When MgPtZn2 (#139) is calculated with DFT (r2SCAN), the heat of formation is -0.54 eV/atom.
When K3Sb2Cl9 (#164) is calculated with r2SCAN+rVV10, the heat of formation is -1.59 eV/atom.